r2SCAN+rVV10 gives calcium amidoborane (C2) an effective mass of electrons of 0.71 m_e.
r2SCAN+rVV10 gives RbI2 (I4/mmm) a Bader volume averaged over Rb sites of 29.7 Å^3 and a Bader volume averaged over I sites of 52.1 Å^3.
r2SCAN gives CaAg5Al7 (Imm2) an Ag 4d orbital occupancy per atom of 9.7, an Ag 4d-band center vs. EF (occupied states) of -5.99 eV, an Al 3p orbital occupancy per atom of 2.4 and an Al 3p-band center vs. EF (occupied states) of -3.74 eV.
r2SCAN gives lanthanum aluminum germanide (La2AlGe2) (C2/m) a La 5d orbital occupancy per atom of 2.1, a La 5d-band center vs. EF (occupied states) of -1.98 eV, a La 4f orbital occupancy per atom of 0.1, a La 4f-band center vs. EF (occupied states) of -1.51 eV, an Al 3p orbital occupancy per atom of 2.0 and an Al 3p-band center vs. EF (occupied states) of -3.18 eV.
r2SCAN predicts that intermetallic PaCoAl (P-62m) has a plasma frequency of 2.39 eV, a Fermi velocity vF (rms) of 2.59 ×10⁵ m/s, an electrical resistivity times electron MFP of 25.8 ×10⁻¹⁶ Ω m², a minimum plasma frequency of 1.98 eV, a maximum plasma frequency of 3.06 eV and a product of resistivity and electron mean free path along the most favourable axis of 15.3 ×10⁻¹⁶ Ω m².
r2SCAN+SOC gives lithium beryllium chloride (Li2BeCl4) (Pnma) a spin-splitting energy ΔE (VB) of 0.00 meV, a linear spin-splitting coefficient for holes of 0.00 eV Å, a conduction-band spin splitting of 0.00 meV and a linear spin-splitting coefficient of the conduction band of 0.00 eV Å.
HSE06 gives cesium rubidium aluminum arsenide (CsRb2AlAs2) (Ibam) a calculated energy gap of 1.01 eV.
r2SCAN+rVV10 gives vanadium technetium oxide (VTc2O8) (C2/m) an effective hole mass for density of states calculations of 4.1 m_e, a 300 K effective density of valence-band states NV of 2.1e+20 cm^-3 and an energy separation to the next valence band of the same spin of 0.34 eV.